Computed values

| compound | space group | system | theory | remark | result |
|---|---|---|---|---|---|
| LaPtGe | I41md | (110) surface, 7.5 Å film | GGA-PBEsol | - | density of states within about 0.2 eV of the Fermi level 0.734 states/eV per atom |
| BaTe | - | (110) film, about 10 Å thick | r²SCAN+rVV10 | - | electron affinity 2.38 eV |
| tetragonal barium dioxide | I4/mmm, no. 139 | (001) face, film 6.8 angstroms in thickness | GGA-PBEsol | - | ionization energy 4.38 eV |
| MnNiAlSi | F-43m | (110) surface, 4.0 Å film | DFT-LDA | doubtful | density of states within about 0.2 eV of the Fermi level 0.482 states/eV per atom; spin polarisation near the Fermi level -22.50 % |